According to Boltzmann equation in r²SCAN+rVV10, Cs2SnGeTe4 (P2_1/c) has a coherence fraction κC/(κP + κC) at 300 K in vdW-corrected r2SCAN of 51 %, a κL anisotropy (max/min) at 300 K from the r²SCAN phonon BTE of 1.19, a κ_lat along the lowest-conductivity axis (T = 300 K, BTE, r²SCAN) of 0.20 W/mK, an average frequency-normalised phonon broadening at 300 K from r2SCAN including dispersion interactions of 5.4 % and a BTE-calculated mean phonon thermal conductivity κph at 300 K using the r²SCAN functional of 0.22 W/mK.
At the Boltzmann equation in r²SCAN+rVV10 level, Ca2Bi (I4/mmm) shows a coherence fraction κC/(κP + κC) at 300 K in vdW-corrected r2SCAN of 4.00 %, a κL anisotropy (max/min) at 300 K from the r²SCAN phonon BTE of 1.21, a κ_lat along the lowest-conductivity axis (T = 300 K, BTE, r²SCAN) of 2.59 W/mK, an average frequency-normalised phonon broadening at 300 K from r2SCAN including dispersion interactions of 2.2 % and a BTE-calculated mean phonon thermal conductivity κph at 300 K using the r²SCAN functional of 2.95 W/mK.
At the Boltzmann equation in r²SCAN+rVV10 level, SrSe3 (Pca2_1) shows a coherence fraction κC/(κP + κC) at 300 K in vdW-corrected r2SCAN of 42 %, a κL anisotropy (max/min) at 300 K from the r²SCAN phonon BTE of 1.04, a κ_lat along the lowest-conductivity axis (T = 300 K, BTE, r²SCAN) of 0.57 W/mK, an average frequency-normalised phonon broadening at 300 K from r2SCAN including dispersion interactions of 4.0 % and a BTE-calculated mean phonon thermal conductivity κph at 300 K using the r²SCAN functional of 0.58 W/mK.
According to Boltzmann equation in r²SCAN+rVV10, Rb7NbBi2Sb2 (Imma) has a coherence fraction κC/(κP + κC) at 300 K in vdW-corrected r2SCAN of 20 %, a κL anisotropy (max/min) at 300 K from the r²SCAN phonon BTE of 1.68, a κ_lat along the lowest-conductivity axis (T = 300 K, BTE, r²SCAN) of 0.32 W/mK, an average frequency-normalised phonon broadening at 300 K from r2SCAN including dispersion interactions of 3.5 % and a BTE-calculated mean phonon thermal conductivity κph at 300 K using the r²SCAN functional of 0.41 W/mK.
At the Boltzmann equation in r²SCAN+rVV10 level, Cs2NaInBi2 (Ibam) shows a coherence fraction κC/(κP + κC) at 300 K in vdW-corrected r2SCAN of 6.00 %, a κL anisotropy (max/min) at 300 K from the r²SCAN phonon BTE of 2.69, a κ_lat along the lowest-conductivity axis (T = 300 K, BTE, r²SCAN) of 0.51 W/mK, an average frequency-normalised phonon broadening at 300 K from r2SCAN including dispersion interactions of 2.0 % and a BTE-calculated mean phonon thermal conductivity κph at 300 K using the r²SCAN functional of 0.94 W/mK.